{"compound": "YPd", "space_group": "Cmcm", "method": "DFT-r2SCAN", "remark": "not checked against measurements", "Y s-orbital share of the PDOS at E_F [%]": 11, "percentage Y p character of the projected density of states at the Fermi level [%]": 4, "Y d-orbital share of the PDOS at E_F [%]": 63, "Pd s-orbital share of the PDOS at E_F [%]": 5, "percentage Pd p character of the projected density of states at the Fermi level [%]": 7, "Pd d-orbital share of the PDOS at E_F [%]": 10}
{"compound": "Σ29 (730)[001] symmetric tilt grain boundary in bcc Nb", "method": "DFT-r2SCAN", "remark": "may depend on the cell's size", "site-to-nucleus distance of the largest interstitial site [Å]": 2.18}
{"compound": "gaseous SeF5⁻", "system": "singlet, anion of: selenium pentafluoride", "method": "ωB97X-D3(BJ)", "shortest Se–F bond length (central atom to ligand) [Å]": 1.725, "maximum centre-to-ligand Se–F distance [Å]": 1.841, "smallest F–Se–F bond angle [°]": 84, "largest angle subtended at Se by two F atoms [°]": 168}
{"compound": "dissociation of adsorbed CHCHCHCHC into CCHCHCHC* and H* on Al-terminated θ-CuAl2(001)", "method": "harmonic transition-state theory on optB88-vdW//rev-vdW-DF2", "remark": "the same calculation in rev-vdW-DF2 missed its lab check on barriers", "log10 k_fwd (s⁻¹) at 200 °C": 5.5, "log10 k_fwd (s⁻¹) at 300 °C": 6.9, "log10 k_fwd (s⁻¹) at 400 °C": 7.9, "300 °C reverse rate constant per site at unit coverages, log10(k/s⁻¹)": 6.1}
{"compound": "amorphous Al2O3 on amorphous InGaZn4O7", "system": "O atom (bonded to 2 Al at 1.79 to 1.89 Å and 1 Zn at 1.90 Å; 2.9 Å from the defect's centre; 0.1 Å into the amorphous InGaZn4O7 from the interface) at C on O's site with added H (charge +3; 1.8 Å into the amorphous InGaZn4O7 from the interface) in a stack", "method": "r2SCAN ΔSCF on HSE06 geometries", "remark": "atoms' shifts narrowly missed their lab check; one small model of the interface; includes a wider rearrangement of the stack; a lower structure may be missing", "XPS binding-energy shift of O 1s from the same atom's defect-free value [eV]": 0.20}
{"compound": "amorphous SiO2 structure of typical density obtained via bond-switching moves", "system": "reaction Si-O + HF → Si-F + H-O of one molecule with one Si-O bond, at one 1.63 Å bond picked as typical, with the attacked Si bonded to 4 O, and the leaving O to 2 Si at an angle of 130° to the bond", "method": "PBE0-D3(BJ) on r2SCAN+rVV10 geometries", "remark": "not checked against measurements; the glass is a bond-switching model", "energy of the pre-reaction complex relative to the gas-phase molecule and the bare glass [eV]": -0.39}
{"compound": "CH3OH on Al/Sc-terminated Al3Sc(111)", "method": "detailed balance with unit sticking on rev-vdW-DF2", "remark": "this method missed its lab check on binding energies", "common logarithm of the desorption rate coefficient k_des in s⁻¹ at 200 °C": 6.8, "common logarithm of the desorption rate coefficient k_des in s⁻¹ at 300 °C": 8.2, "common logarithm of the desorption rate coefficient k_des in s⁻¹ at 400 °C": 9.2}
{"compound": "bare amorphous HfO2", "system": "etch step (*F)3(*O)2(*OH)HfF → the surface without it + HfF4(g) (HfF4 leaving; once the site has reacted with 4 HF), 1.19 nm² cell", "method": "HSE06-D3(BJ)//r2SCAN+rVV10", "remark": "not checked against measurements; one patch of a glass that a learned potential made", "ΔE_rxn including desorption of the products [eV]": 3.71}